1T-NbS2, Pd substitutional on Nb (Pd(Nb)), 1 out of 9
functional: PET-OMAD-S (machine-learned potential)
remark: doubtful: it includes the strain energy of another functional's geometry
substitutional energy: 3.17 eV